First-principles data

At the r²SCAN level, In$_{3}$Zn$_{10}$Au$_{14}$Li (R3, rhombohedral) shows an E$_{f}$ of -0.2 eV/atom.

According to r2SCAN+rVV10, orthorhombic InS (Pnnm) has an E$_{f}$ of -0.7 eV/atom. In the lab, InS (Pnnm) shows a formation enthalpy of -33 kcal/mol, or -0.716 eV/atom (298 K).

At the r2SCAN+U level, FeTi2VO6 (P1) shows an atomic volume of 11 Å3/atom.

At the revTPSS level, C15 Ir$_{2}$La shows a net spin moment of 0.0 μ_B/atom.

At the r2SCAN+rVV10 level, W$_{5}$Na$_{4}$S$_{20}$ (P1, triclinic) shows a calculated band-gap energy of 1.6 eV.

At the HSE level, holmium tin oxide pyrochlore (remark: 4f levels left out) shows a calculated band-gap energy of 4.6 eV.

At the r²SCAN level, ZrHf$_{2}$O$_{6}$ (P2$_{1}$/c, monoclinic) shows a tensile modulus of 256 GPa.

At the HSE06 (on a learned potential's structures, which DFT didn't relax again where its forces were small, with any size correction from that potential's own relaxations, and in HSE06's lattice) level, pyrochlore calcium pyrotantalate (ion: O, by: vacancy, directions: 1) shows a V_O hopping barrier E$_{mig}$ for the easiest percolating pathway at the HSE06 level of 3.02 eV.

At the r²SCAN level, ZnRh$_{2}$MnSb (I4/mmm, tetragonal) shows a modulus of rigidity (G) of 50 GPa and a tensile modulus of 132 GPa.

According to HSE, Ga$_{23}$Si$_{2}$As$_{12}$P$_{11}$ (P3m1, trigonal) has a calculated band-gap energy of 1.4 eV.

At the r²SCAN level, Hf$_{5}$As$_{4}$ (110) (I4/m, tetragonal) shows a work function Φ of 3.8 eV.

According to r²SCAN, MgTi4VC4N2 (P-3m1) has an E$_{f}$ of -1.1 eV/atom.

According to r²SCAN, TaScN (P6$_{3}$mc, hexagonal) has a maximum on-site magnetic moment of 0.13 μB, a saturation magnetization of 0.00 T, an abs((N_↑ − N_↓)/(N_↑ + N_↓)) at E$_{F}$ of 0.00 % and an energy of the lowest non-ferromagnetic order relative to the ferromagnetic state of -11 meV per magnetic atom.

At the r2SCAN+rVV10 level, Cd$_{3}$AsCl$_{3}$ (Pnma, orthorhombic) shows an E$_{f}$ of -1.0 eV/atom.

According to r²SCAN, CsAlTaSi2N5 (Cm) has an E$_{f}$ of -1.2 eV/atom.

At the r²SCAN level, Co3Ir2 (C2/m) shows a crystal density of 14.92 g/cm^3, a signed distance to the hull of all other phases (positive above) of 68 meV per atom, a cohesive energy of 5.62 eV/atom and a DOS at E$_{F}$ of 1.07 per eV per atom.

At the r²SCAN level, nickel titanium (Imma, orthorhombic) shows an E$_{f}$ of -0.3 eV/atom. Experiment gives TiNi (phase not stated) a formation enthalpy of -15.9 kcal/mol (298 K).

At the r²SCAN level, Zn$_{7}$Fe$_{40}$Ti (001) (Cm, monoclinic) shows a surface formation energy of 1.1 J/m2.

According to r²SCAN, Al$_{2}$Cd$_{17}$Si$_{6}$O$_{32}$ (P$\bar{1}$, triclinic) has a crystal density of 5.83 g/cm^3, a signed distance to the hull of all other phases (positive above) of 37 meV per atom and a cohesive energy of 4.53 eV/atom.

According to r²SCAN, Al$_{3}$ScC$_{3}$ (P6$_{3}$/mmc, hexagonal) (temperature: 300, doping: 20) has a complexity factor (p-type, 10²⁰ carriers/cm³, 300 K) of 1.5, a power factor S²σ at optimal hole doping at 300 K for a relaxation time of 10 fs of 4.5 μW/(cm K²), a p-type PF_max (best axis, 300 K, τ = 10 fs) of 10.2 μW/(cm K²) and a peak σS² along the most favourable axis relative to σS² along the least favourable axis at equal p-type doping (300 K) of 6.3.

At the HSE level, Al$_{3}$SbTe$_{3}$ (Cm, monoclinic) shows a calculated band-gap energy of 1.6 eV.

At the revTPSS level, GaAg$_{4}$Pt$_{4}$ (C2/m, monoclinic) shows an E$_{f}$ of -0.2 eV/atom.

At the r²SCAN level, PdIr$_{2}$Mn (P4/nmm, tetragonal) shows a crystal density of 15.86 g/cm^3, a signed distance to the hull of all other phases (positive above) of 57 meV per atom, a cohesive energy of 5.62 eV/atom and a DOS at E$_{F}$ of 0.69 per eV per atom.

According to r²SCAN, BaF2 (P-62m) has a crystal density of 5.47 g/cm^3, a signed distance to the hull of all other phases (positive above) of 24 meV per atom and a cohesive energy of 5.42 eV/atom. Experimentally, BaF2 (Fm-3m) has a cohesive energy of 367.4 kcal/mol. Experimentally, BaF2 (fluorite, Fm-3m) has a density of 4.89 g/cm³ (single crystal).

According to r²SCAN, Zr$_{16}$Ca$_{3}$SrC$_{12}$N$_{8}$ (R$\bar{3}$m, rhombohedral) has an E$_{f}$ of -1.3 eV/atom.

At the PET-MAD scaled to r2SCAN, in a cluster expansion on structures that the potential relaxed and DFT didn't level, Hf$_{3}$Ca$_{8}$GeO$_{16}$ (P2$_{1}$/m, monoclinic) (pair: Ge Hf) shows a disordering temperature T$_{dis}$ (DFT-scaled MLIP-CE) of 1110 K, a temperature at which the structure becomes fully disordered in a machine-learning potential's cluster expansion, rescaled to DFT of 1210 K, a fractional antisite occupancy at 1000 K from a cluster expansion fitted to a machine-learning interatomic potential and scaled to DFT of 2.9 % and a chemical ordering energy from a cluster expansion fitted to a machine-learning potential and rescaled to DFT of 12 meV per atom.

At the r²SCAN level, tricopper germanide (10$\bar{1}$0) (P6$_{3}$/mmc, hexagonal) (slab: large) shows an adsorption energy E$_{ads}$ of H at the r2SCAN level of -0.35 eV, a CH$_{3}$ adsorption energy using the regularized-restored SCAN (r²SCAN) functional of 0.49 eV and a r2SCAN adsorption energy of H relative to that of CH$_{3}$ of -0.84 eV.

According to r2SCAN+rVV10, Zr$_{9}$Sc$_{4}$S$_{24}$ (P$\bar{3}$1m, trigonal) has an E$_{f}$ of -1.9 eV/atom.

At the HSE level, Hg$_{3}$Cu$_{6}$As$_{4}$S$_{12}$ (R3, rhombohedral) shows a calculated direct band gap of 1.53 eV, a calculated energy gap including spin-orbit interaction of 1.53 eV, a crystal density of 5.32 g/cm^3 and a signed distance to the hull of all other phases (positive above) of 16 meV per atom. As measured, it has a density of 5.5 g/cm³ (aktashite, experimental density).

At the r2SCAN+U+rVV10 level, CrLiF$_{6}$ (210) (Pna2$_{1}$, orthorhombic) shows a surface formation energy of 0.2 J/m2.

At the r²SCAN level, H at an interstitial site (H$_\text{i}$) in WZrC$_{2}$ (R$\bar{3}$m, rhombohedral) shows a change in total magnetic moment of the cell on adding one H atom of 0.00 μB.

At the r²SCAN level, OsMo$_{3}$VTi$_{2}$ (Pnma, orthorhombic) shows a bulk modulus K of 228 GPa.